At the PBEsol level, YbCr2Si2 (space group I4/mmm) shows a lattice constant c of 10.83 Å.
At the HSE06 level, Re replacing Cu (Re(Cu)) in tetragonal barium copper oxide BaCu2O2 (space group I4_1/amd) (Re doping level: 25%) shows a lattice constant c of 10.90 Å, a mean distance from the doped site to its 2 nearest neighbours of 1.790 Å and a change in volume per atom of 7.602 %.
At the r²SCAN level, Pd replacing Ni (Pd(Ni)) (site 1 of 3) in tetragonal Ni-Fe compound Ni3Fe (space group P4/nmm) (Pd doping level: 16.7%) (remark: doubtful) shows a lattice constant c of 14.30 Å.
According to r2SCAN+rVV10, I replacing Te (I(Te)) (next to 3 Mo) in hexagonal ordered W0.5Mo0.5Te2 (space group P-6m2) (substitution level 1/16) (remark: doubtful: two programs disagree under rev-vdW-DF2) has a lattice constant c of 14.20 Å.
At the PBEsol level, rhombohedral gold silicide Au6Si (space group R-3) shows a lattice constant c of 3.005 Å, a density of 17.05 g/cm³ and a mean distance from Si to its 8 nearest neighbours of 2.673 Å.
At the HSE06 level, Cu2GaAlS4 (space group Fmm2) shows a lattice constant c of 10.85 Å, a density of 3.907 g/cm³, a mean distance to the nearest neighbour of 2.285 Å and a mean distance from Ga to its 4 nearest neighbours of 2.300 Å.
At the r²SCAN level, Y substituting for Sr (9-fold site) in Sr2CuFeO3S (space group P4/nmm) (25% Y) (remark: doubtful: two programs disagree under PBEsol) shows a lattice constant c of 15.31 Å.
According to r²SCAN, As replacing Te (As(Te)) (6-fold site) in orthorhombic rubidium tin telluride Rb2SnTe5 (space group Fmmm) (substitution level 1/20) has a lattice constant c of 15.70 Å, a mean distance from the doped site to its 2 nearest neighbours of 2.633 Å and a change in volume per atom of -0.195 %.
According to r²SCAN, Au replacing Ag (Au(Ag)) (site 2 of 2) in tetragonal lanthanum silver fluoride LaAg5F8 (space group I-4m2) (substitution level 1/10) has a lattice constant c of 7.207 Å, a mean distance from the doped site to its 4 nearest neighbours of 2.399 Å and a change in volume per atom of 1.543 %.
At the r²SCAN level, K substituting for Zr in reidite (ZrSiO4) (space group I41/a) (1 in 4) shows a lattice constant c of 11.11 Å, a mean distance from the doped site to its 8 nearest neighbours of 2.516 Å and a change in volume per atom of 7.802 %.
According to HSE06, Au replacing Ge (Au(Ge)) in tetragonal GeHfO4 (space group I4_1/a) (substitution level 1/4) has a lattice constant c of 10.48 Å, a mean distance from the doped site to its 4 nearest neighbours of 1.976 Å and a change in volume per atom of 2.876 %.
At the r²SCAN level, orthorhombic Ca-Au-Ga compound CaAu5Ga2 (space group Immm) (remark: doubtful) shows a lattice constant c of 10.72 Å.
At the r²SCAN level, Sc substituting for Zn in Zn2SiO4 (space group I-42d) (1 in 8) shows a lattice constant c of 6.497 Å, a mean distance from the doped site to its 4 nearest neighbours of 2.038 Å and a change in volume per atom of 2.021 %.
At the r²SCAN level, P replacing O (P(O)) in tetragonal copper zinc oxide Cu6ZnO8 (space group I4/mmm) (substitution level 1/16) shows a lattice constant c of 9.176 Å, a mean distance from the doped site to its 3 nearest neighbours of 2.140 Å and a change in volume per atom of 4.243 %.
At the r²SCAN level, trigonal CuF6Sb (space group P-31c) shows a lattice constant c of 9.753 Å.
According to HSE06, Br replacing F (Br(F)) (next to 1 Ca and 2 V) in tetragonal calcium vanadium fluoride CaVF4 (space group I4_1md) (substitution level 1/16) has a lattice constant c of 6.881 Å, a mean distance from the doped site to its 3 nearest neighbours of 2.591 Å and a change in volume per atom of 4.429 %.
At the r²SCAN level, Ta substituting for Ti in Ti4O5 (space group I4/m) (6.25% Ta) shows a lattice constant c of 4.105 Å, a mean distance from the doped site to its 6 nearest neighbours of 2.122 Å and a change in volume per atom of 1.094 %.
According to PBEsol, Si replacing O (Si(O)) in zircon GdO4V (Si doping level: 12.5%) has a lattice constant c of 6.731 Å and a change in volume per atom of 5.862 %.
At the PBEsol level, rhombohedral IKO3 (space group R3c) (remark: doubtful) shows a lattice constant c of 15.50 Å.
At the r²SCAN level, Pb replacing Ag (Pb(Ag)) in rhombohedral AgAsNi2O6 (space group R3) (substitution level 1/4) (remark: doubtful) shows a lattice constant c of 14.16 Å.
At the r2SCAN+D3(BJ) level, HfSe2 (space group R-3m) (remark: doubtful) shows a lattice constant c of 19.02 Å.
At the r²SCAN level, Ge substituting for Al in MnAlF5 (space group Cmcm) (1 in 6) (remark: doubtful: two programs disagree under PBEsol) shows a lattice constant c of 9.576 Å.
According to r2SCAN+D3(BJ), Sn substituting for Ni in O1-NiO2 (space group P-3m1) (1 in 9) (remark: doubtful) has a lattice constant c of 4.465 Å.
According to r²SCAN, S substituting for O (site 4 of 4) in Sr4Cr3O10 (space group I4/mmm) (5% S) (remark: not the ground state) has a lattice constant c of 27.84 Å, a mean distance from the doped site to its 2 nearest neighbours of 2.205 Å and a change in volume per atom of 5.232 %.